First-principles data

Q: What does DFT-PBE give for a Zn_{Li} center in Li6NiCl8 [No. 225] (with 8.33% zinc)?
A: The calculated maximum gap around the Fermi energy is 0.958 eV and the calculated E_LUMO − E_HOMO is 0.000 eV.

Q: What does PBE0 give for a neutral Ti_{Zr} center in HfZr2TiO8 [No. 65] (calculated in a cell of 24 atoms)?
A: The calculated maximum gap around the Fermi energy is 4.851 eV and the calculated E_LUMO − E_HOMO is 4.851 eV.

Q: What does hybrid DFT (HSE06) give for Ga4P3As [No. 156]?
A: The calculated maximum gap around the Fermi energy is 1.711 eV and the calculated E_LUMO − E_HOMO is 1.711 eV.
Experimentally, GaP0.75As0.25 (alloy, F-43m) has a band gap of 2.12 eV (300 K, indirect, single-crystal epitaxial film, optical measurement).

Q: What does HSE03 give for Al2Ga3As5 [No. 8]?
A: The calculated maximum gap around the Fermi energy is 1.248 eV and the calculated E_LUMO − E_HOMO is 1.248 eV.
In the lab, Al0.40Ga0.60As (alloy, F-43m) shows a band gap of 1.92 eV (film, 296 K, band-edge photoluminescence peak energy, composition by AES).

Task: estimate the optB88-vdW result for a C_{Ge} center (site 2 of 2) in GeSi5 [No. 156] (substituted fraction x = 1/6).
Answer: calculated maximum gap around the Fermi energy 0.514 eV and calculated E_LUMO − E_HOMO 0.514 eV

Task: estimate the DFT (r2SCAN) result for a neutral O vacancy (site 2 of 4) in ZrO2 [C2/m] (36-atom cell).
Answer: calculated maximum gap around the Fermi energy 3.409 eV and calculated E_LUMO − E_HOMO 1.421 eV
In the lab, ZrO2 (phase not stated) shows a band gap of 5.8 eV (gate oxide).

Task: estimate the HSE03 result for Br substituting for Cl in CaCl2 [R-3m] (1 in 32).
Answer: calculated maximum gap around the Fermi energy 6.357 eV and calculated E_LUMO − E_HOMO 6.357 eV
When undoped CaCl2 (Pnnm) is measured, the band gap is 10.5 eV (single crystal, XPS and quantum yield).

Task: estimate the DFT-PBEsol result for an In_{Mn} center in a sheet of MnNiCl4 (with 16.7% indium).
Answer: calculated maximum gap around the Fermi energy 0.480 eV and calculated E_LUMO − E_HOMO 0.000 eV

Task: estimate the DFT (r2SCAN) result for Cd substituting for Ga in GaAlPAs [R3m] (1 in 7).
Answer: calculated maximum gap around the Fermi energy 1.445 eV and calculated E_LUMO − E_HOMO 0.000 eV

Task: estimate the HSE06@PBE result for N substituting for O (site 4 of 4) in Y2TaNbO8 [C2] (1 in 16).
Answer: calculated maximum gap around the Fermi energy 2.613 eV, calculated E_LUMO − E_HOMO 2.117 eV, total spin moment ms of the cell 1 μ_B and maximum local spin moment 0.252 μ_B

Task: estimate the PBE0 result for a neutral Li vacancy in Li2VAlO4 [Pmmn] (32-atom cell) (remark: doubtful).
Answer: calculated maximum gap around the Fermi energy 2.150 eV

Task: estimate the HSEsol result for a Mg_{Zn} center in ZnO (with 25% magnesium).
Answer: calculated maximum gap around the Fermi energy 2.720 eV and calculated E_LUMO − E_HOMO 2.720 eV
When undoped ZnO (wurtzite, P63mc) is measured, the band gap is 3.37 eV (bulk).